Calculated properties

| Compound | Space group | Method | Remark | Result |
|---|---|---|---|---|
| tetragonal BInPdRh2 | P4/mmm | r²SCAN | metallic, and in good metals electrons carry most of the heat | B/G 2.49; longitudinal elastic wave velocity (vl) 5.42 km/s; vt 2.77 km/s; Debye-averaged speed of sound 3.10 km/s; TD 382 K; theoretical minimum κL 1.0 W/(m K) |
| trigonal In2Mg2Se5 | P-3m1 | r2SCAN+rVV10 | - | 5s-projected electron count per In site in the occupied bands 1.0; centroid of the occupied In 5s PDOS (E_VBM = 0) -6.29 eV; 5p-projected electron count per In site in the occupied bands 1.6; 4p-projected electron count per Se site in the occupied bands 4.9; centroid of the occupied Se 4p PDOS (E_VBM = 0) -2.19 eV |
| tetragonal GeO4Po | I4_1/amd | HSE06 | - | calculated min. direct gap 4.74 eV; calculated Eg^SOC 3.48 eV; calculated direct gap Eg,dir with spin-orbit coupling included 3.57 eV |
| triclinic AgBaF6Hg | P1 | r²SCAN | - | me* 28.00 m0 |